LDA run on Bi2InSe4 (space group R-3m), ultrathin sheet, 2 ML finished: density of electronic states g(E) within roughly 0.2 eV on either side of the Fermi level = 0.622 states/eV per atom
PBEsol run on AgAu8, (110) thin film, approx. thickness: 12 Å, orientation: {100} (parent cubic basis), substitution: Pd for outermost Au finished: density of electronic states g(E) within roughly 0.2 eV on either side of the Fermi level = 0.527 states/eV per atom
LDA run on TiPdCuIn (space group F-43m), (110) surface, 6.7 Å film finished: density of electronic states g(E) within roughly 0.2 eV on either side of the Fermi level = 0.970 states/eV per atom
PBEsol run on AlMg3Y3Zn2 (space group P-62m), (10-10) surface plane, slab thickness = 6.6 Å finished: density of electronic states g(E) within roughly 0.2 eV on either side of the Fermi level = 1.042 states/eV per atom
LDA run on AlCa2Zn3 (space group Cm), (010) surface plane, slab thickness = 8.9 Å finished: density of electronic states g(E) within roughly 0.2 eV on either side of the Fermi level = 0.643 states/eV per atom
HSE06 run on MgN2Zr, (001) thin film, ~11 Å slab cut parallel to {11-20} of the hexagonal parent structure, with Cu occupying the outermost Mg sites finished: density of electronic states g(E) within roughly 0.2 eV on either side of the Fermi level = 0.045 states/eV per atom
r2SCAN run on Al2Mo2Ti, (100) thin film, thickness: approx. 10 Å, indexing: ordered cell, substitution: Co for outermost Al finished: density of electronic states g(E) within roughly 0.2 eV on either side of the Fermi level = 0.796 states/eV per atom, spin polarization near EF = -8.68 %, highest spin moment of any atom = 1.834 μ_B
HSE06 run on NiPdSn, (010) thin film, thickness: approx. 9 Å, indexing: ordered cell, substitution: Cu for outermost Pd finished: density of electronic states g(E) within roughly 0.2 eV on either side of the Fermi level = 0.317 states/eV per atom
r2SCAN run on Pd4AuZn5 (space group P4/mmm), (110) surface, 6.1 Å film (remark: doubtful) finished: density of electronic states g(E) within roughly 0.2 eV on either side of the Fermi level = 0.277 states/eV per atom
r2SCAN run on NZnZr3 (space group Cmcm), (110) surface plane, slab thickness = 6.4 Å finished: density of electronic states g(E) within roughly 0.2 eV on either side of the Fermi level = 1.001 states/eV per atom
mBEEF run on AlTaTi, (10-10) thin film, thickness ~8 Å, Ga replacing the outermost Al atoms finished: density of electronic states g(E) within roughly 0.2 eV on either side of the Fermi level = 0.872 states/eV per atom
BEEF-vdW run on AgTi4Zn (space group P4/mmm) finished: density of electronic states g(E) within roughly 0.2 eV on either side of the Fermi level = 0.783 states/eV per atom
vdW-DF3-opt2 run on BiSc3Te2 (space group Immm), (001) surface plane, slab thickness = 6.2 Å finished: density of electronic states g(E) within roughly 0.2 eV on either side of the Fermi level = 0.751 states/eV per atom
HSE06 run on In2Ir (space group I4/mcm), (101) surface plane, slab thickness = 8.5 Å finished: density of electronic states g(E) within roughly 0.2 eV on either side of the Fermi level = 0.494 states/eV per atom
r2SCAN run on Hf5NbRu4 (space group P4/mmm), (110) surface, 9.1 Å film finished: density of electronic states g(E) within roughly 0.2 eV on either side of the Fermi level = 0.616 states/eV per atom
PBEsol run on Au4PtY5 (space group P4/mmm), (101) surface plane, slab thickness = 10.4 Å finished: density of electronic states g(E) within roughly 0.2 eV on either side of the Fermi level = 0.748 states/eV per atom
PBEsol run on SbSc5Se5 (space group C2/m), (100) surface plane, slab thickness = 5.8 Å finished: density of electronic states g(E) within roughly 0.2 eV on either side of the Fermi level = 0.411 states/eV per atom
r2SCAN+SOC run on InSn2Te3 (space group P-3m1), (11-20) surface plane, slab thickness = 4.4 Å finished: density of electronic states g(E) within roughly 0.2 eV on either side of the Fermi level = 0.383 states/eV per atom
HSE06 run on NbGa (space group I41/amd), (001) surface, 9.8 Å film finished: density of electronic states g(E) within roughly 0.2 eV on either side of the Fermi level = 0.236 states/eV per atom
WC run on Ag2InMg8 (space group Imm2), (010) surface plane, slab thickness = 14.2 Å (remark: doubtful) finished: density of electronic states g(E) within roughly 0.2 eV on either side of the Fermi level = 0.465 states/eV per atom
HSE06 run on Sc6SiZn5 (space group Cmmm), (010) surface plane, slab thickness = 14.0 Å finished: density of electronic states g(E) within roughly 0.2 eV on either side of the Fermi level = 0.651 states/eV per atom
r2SCAN+SOC run on Mo5W4 (space group I4/mmm), (110) surface plane, slab thickness = 6.7 Å finished: density of electronic states g(E) within roughly 0.2 eV on either side of the Fermi level = 0.811 states/eV per atom
HSE06 run on BaY2O2 (space group I4/mmm), (100) surface, 7.9 Å film finished: density of electronic states g(E) within roughly 0.2 eV on either side of the Fermi level = 0.620 states/eV per atom
MS-PBEl run on GeIrLa (space group P2_13), (001) surface plane, slab thickness = 12.9 Å finished: density of electronic states g(E) within roughly 0.2 eV on either side of the Fermi level = 0.546 states/eV per atom